First-principles data

compound	symmetry	method	K0 [GPa]	measured
cubic N2O4	Im-3	r2SCAN+rVV10	14	N2O4 (ionic nitrosonium nitrate, orthorhombic, Pna21): bulk modulus = 45.2 GPa (298 K, Birch-Murnaghan fit, extrapolated to zero pressure, X-ray diffraction compression)
Cs1 O3 Ta1	P2₁/c	r2SCAN+rVV10	48	-
MgZrSb	P4/nmm	r²SCAN	75	-
Co1 N2 W1	P6₃/mmc	r²SCAN	288	-
beta-NaLiSO4	P31c	r²SCAN	45	-
Ni1 Zr3	I4̄2m	r²SCAN	109	-
C3 N1 Ti3 V1	I4₁32	r²SCAN	287	-
ZnGe2O5	P21/c	r²SCAN	108	-
Pt1 Sr2	Pnma	r²SCAN	23	-
Ti2RuO6	P42/mnm	r²SCAN	242	-
Ba3 Cs1 Ge4 N9 Sc12	P4/nmm	r²SCAN	49	-
O7 Ti1 V2	C2/c	r2SCAN+U+rVV10	158	-
Al4 Bi1 F30 In4 Li1	P1̄	r2SCAN+rVV10	38	-
LaTi3NbN5	Pmm2	r²SCAN	246	-
Cs2Cu4TiMoTe4Se4	C2	r²SCAN	18	-
C5 Hf4 Zr1	I4/m	r²SCAN	243	-
Cs2 Ir5 O10	P1̄	r²SCAN	71	-
Ge1 Mn1 O4	Cmmm	r2SCAN+U	251	-
Bi2 C2 Zr3	R3̄m	r²SCAN	56	-
SrV4O8	C2/m	r2SCAN+U	83	-
Bi1 Ge3 Th4	R3̄m	r2SCAN+rVV10	89	-
Be2GaGeSiN5	P21	r²SCAN	215	-
Cu5 Ni7	P6₃	r²SCAN	188	-
Ba1 Hg3 Te5 Zn1	P2₁2₁2₁	r2SCAN+rVV10	31	-